crystal & space group & case & functional & remark & result \\
\hline
the gas-phase dissociative electron attachment e⁻ + CF2Cl2 → CF2Cl⁻ + Cl & - & - & PBE0-D3(BJ)//ωB97X-D3(BJ) & not checked against measurements & 0 K thermochemical threshold energy 1.57 eV \\
a-InGaZnO$_4$ (cooling rate 3 K/ps) & - & O atom (bonded to 1 In, 2 Ga and 1 Zn; 3.93 Å from the defect) at interstitial H (charge +1; as a hydroxyl; nearest metals Ga at 2.3 Å, In at 2.5 Å, In at 2.8 Å, In at 3.1 Å and Zn at 3.2 Å) & r²SCAN & such values missed their lab check; a learned potential made the glass & C_Q(¹⁷O) 4.87 MHz; EFG asymmetry parameter η 0.38 \\
substrate-free HfO$_2$ film 6 cation layers thick, cut parallel to the (010) plane of the monoclinic P21/c crystal & - & under -3% biaxial strain, clean surfaces & r²SCAN+rVV10 & not checked against measurements & magnitude of the in-plane cation–anion polar displacement at the film center 0.025 Å; out-of-plane polar displacement of cations relative to anions at the film centre (magnitude) 0.000 Å \\
regular O site near the interface between amorphous InGaZn$_4$O$_7$ and amorphous HfO$_2$ on top of it & - & 5.5 Å into the amorphous HfO2 from interface 2, total charge +1, reaction: among the atoms of O-H, a step that breaks O-H, O-Hf, Hf-H and Hf-O and forms Ga-O, O-Hf, O-Hf, Hf-O, Hf-O, Hf-O and O-H & HISS & one path at one site in one model; a more direct path may be much lower; an end point may not be fully relaxed; not checked against measurements & forward reaction barrier 0.28 eV; reverse reaction barrier 1.62 eV \\
amorphous indium gallium zinc oxide (In:Ga:Zn = 2:1:2 in atomic ratio) with interstitial fluorine & - & charge state -1, fluoride ion, bond lengths F–Zn 1.97 Å and F–In 2.32 Å & r²SCAN & a learned potential made the glass & harmonic wavenumber of the highest localised defect vibration (host immobilised) 355 1/cm; Bader charge of that F -0.80 e \\
AlHCl(ads) → AlH(ads) + Cl(ads) on Al$_3$Sc(111) with mixed Al/Sc termination & - & - & rev-vdW-DF2 & - & stretched Al-Cl bond length in the TS geometry (bond breaking) 3.15 Å; modulus of the imaginary harmonic frequency of the transition structure on a rigid slab 48 1/cm; ZPE correction to the forward barrier -0.04 eV \\
gas-phase dissociative electron attachment e⁻ + Rh(C5Me5)(cod) → Rh(C5Me5)⁻ + cod & - & cod: 1,5-cyclooctadiene & PBE0-D3(BJ)//ωB97X-D3(BJ) & not checked against measurements & 0 K thermochemical threshold energy 3.23 eV \\
amorphous indium gallium zinc oxide (In:Ga:Zn = 10:1:1 in atomic ratio) with interstitial oxygen & - & site geometry at q = 0: peroxide, O(1)–Zn 2.10 Å, O(1)–In 2.28 Å, O(2)–In 2.18, 2.19, 2.37 Å & HSE & a learned potential made the glass; not checked against measurements, and a related check on crystals missed; the RPA puts such levels lower in energy; one site in one model; includes a lasting rearrangement of the glass & (0/-2) CTL below the CBM 0.46 eV \\
cation-codoped polar orthorhombic ZrO$_2$ containing In (6.25% of cation sites) and Ta (6.25% of cation sites) & - & zero external stress, one special quasi-random Zr$_{28}$In$_2$Ta$_2$O$_{64}$ cell, domain-wall-free switching with interchange of the spacer and polar layers & GGA-PBEsol & not checked against measurements & energy difference between the reversed and initial states at fixed dopant positions 1.3 meV per formula unit; spontaneous polarization P$_s$ (half the switched charge along c) 54.1 μC cm⁻² \\
alpha-quartz SiO2 & P3221 & interstitial Ir, net spin 2 μB at charge +1 and 1 μB at charge 0, in a metastable form at charge +1 & DD-r²SCAN & such values missed their lab check & PL band width W(0 K) for hole capture by the 0 state 0.54 eV \\
wurtzite GaN & P6$_3$mc & Li substitutional on Ga, charge 0, spin 1, about Cs symmetry, nucleus: Ga with 4 N at 1.92 to 1.94 Å, 1.94 Å from the atom with the most spin, mean of 3 alike & DD-PBE0 on HSE06 geometries & the isotropic part lacks core polarization & isotropic hf interaction constant a of ⁶⁹Ga -49.3 MHz; dipolar hyperfine coupling T(⁶⁹Ga) (A∥ = A$_{iso}$ + 2T) 0.84 MHz \\
tetragonal (P42/nmc) Hf0.5Zr0.5O2 with Ge on 6.25% of the cation sites & - & clamped to the polar phase's (111) plane at +1% biaxial strain, in its own lowest orientation, one quasi-random Hf15Zr15Ge2O64 cell & HSE06 on r²SCAN+rVV10 geometries & not checked against measurements; the tetragonal cell is distorted, and is tetragonal only on average & computed electronic band gap (counting any defect levels) 5.97 eV \\
amorphous In-Ga-Zn oxide (In:Ga:Zn = 4:1:1) & - & In atom (neighbours O at 2.08, 2.11, 2.17, 2.23, 2.39 and 2.54 Å; nearest metal In at 3.22 Å; 6.06 Å from the defect) at an O vacancy (charge +1; the missing O was bonded to 3 In and 2 Zn; nearest metals In at 2.4 Å, Zn at 2.4 Å, In at 2.5 Å, Zn at 2.5 Å and In at 2.6 Å) & HSE06 on r²SCAN geometries & not checked against measurements; a learned potential made the glass; it may ionize in a larger cell; this method's Ga and In couplings were 30 to 70% too small in two measured radicals; the isotropic part lacks core polarization; this form is never the stable one in HSE06 & Fermi contact term for ¹¹⁵In 107 MHz; principal value of A(¹¹⁵In) with the smallest magnitude 105 MHz; ¹¹⁵In HFCC (intermediate-magnitude principal component) 105 MHz; principal value of A(¹¹⁵In) with the largest magnitude 110 MHz \\
Hf$_{0.5}$Zr$_{0.5}$O$_2$:Ge (polar orthorhombic, Pca2_1) with Ge on 6.25% of cation sites and 1.56% of O sites vacant, the vacancies uncompensated & - & unstressed, one Hf$_{15}$Zr$_{15}$Ge$_2$O$_{63}$ special quasi-random structure, single-domain, long axis labelled 1, positive 3 along the polarization relative to the fluorite parent phase & r²SCAN & not checked against measurements & e33 -1.49 C/m²; e31 -1.92 C/m²; e32 -1.59 C/m²; e15 -0.49 C/m²; e24 0.77 C/m² \\
reaction NbCl$_5$(g) + SiHCl$_3$(g) → Nb(SiCl$_3$)Cl$_4$(g) + HCl(g) & - & - & PBE0-D3(BJ)//ωB97X-D3(BJ) & not checked against measurements & H(TS) − H(separated reactants) at 298 K on the singlet (S = 0) surface 110.7 kJ mol⁻¹ \\
gas-phase ion-pair formation e⁻ + HfF4(thf) → HfF4⁻ + THF⁺ + e⁻ & - & thf: tetrahydrofuran & r²SCAN-D4//ωB97X-D3(BJ) & not checked against measurements & 0 K thermochemical threshold energy 9.51 eV \\
CCCC(ads) → 2 C2(ads) on Rh(211) & - & - & RPBE//rev-vdW-DF2 & - & transition-state energy relative to the adsorbed reactant 0.75 eV \\
Be + Pt system (two neutral atoms in free space) & - & most stable electronic state found, E = 0 for the dissociated atoms & scalar-relativistic ωB97M-V & not checked against measurements & E$_{int}$ at R = 0.45 Å 683.7 eV; E$_{int}$ at R = 0.5 Å 499.4 eV; E$_{int}$ at R = 0.6 Å 281.4 eV \\
bare m-ZrO$_2$($\bar{1}$11) surface & - & O atom (in C5HF6O2; bonded to C, and to Zr of the surface; one of 2 alike) of reacted hexafluoroacetylacetone (enol) (split into C5HF6O2 (on Zr) and H (on O)), adsorbed at an areal density of 0.75/nm² & r²SCAN ΔSCF on r²SCAN+rVV10 geometries & its lab check passed, but had no case like this; other products may be lower & O 1s core-level binding energy (CLBE, from the surface's pre-adsorption vacuum level, aligned to one measured peak) 537.44 eV; O 1s core-level shift with respect to the substrate line 2.29 eV; initial-state contribution to the O 1s core-level shift relative to the substrate peak 1.46 eV; O 1s final-state shift vs. the substrate line 0.83 eV \\
the reaction W(CH3)2* + H* → W(CH3)* + CH4* on W(110) & - & - & optB88-vdW//rev-vdW-DF2 & the same calculation in rev-vdW-DF2 missed its lab check & reaction barrier referenced to the separately adsorbed reactants 1.90 eV \\
Sb in place of one Co atom in the top plane of the ferromagnetic Co(0001) surface & - & - & rev-vdW-DF2 & - & z(Sb) − z(top atoms of clean surface) 0.69 Å; off-site displacement of Sb 0.69 Å; d$_{min}$(Sb–Co) 2.62 Å; AIM atomic charge q_Sb 0.03 e; change in the slab's magnetic moment -2.2 μB; maximum host-atom displacement Δr$_{max}$ 0.06 Å \\
pristine TiN(100) & - & RuO4 adsorbed on a full inhibitor layer of pivalic acid (bound by tBuCOOH → C5H9O2* + ½ H2; 3.9 per nm²), less one molecule per cell,, in-plane cell area 1.78 nm², pressure of the gas 10 Pa & transition-state theory on rev-vdW-DF2//r²SCAN+rVV10 & not checked against measurements; its electronic state is in doubt; with estimated vibrations & log10(equilibrium coverage) of the molecularly adsorbed species at 250 °C, as a fraction of sites and with reactions neglected 0.0 \\
BF* + H* -> HF* + B* step on the Mo(321) slab & - & - & optB88-vdW//rev-vdW-DF2 & the same calculation in rev-vdW-DF2 missed its lab check; only an estimate, as no saddle converged & reaction barrier referenced to the separately adsorbed reactants 1.74 eV \\
amorphous mixed oxide of indium, gallium and zinc in the atomic proportions 2:1:1 & - & Ga atom (bonded to 5 O at 1.84 to 2.27 Å), melt-quench model no. 3, without defects & LAK on r²SCAN geometries & such values missed their lab check; a learned potential made the glass & C_Q (e²qQ/h) of ⁷¹Ga 12.1 MHz \\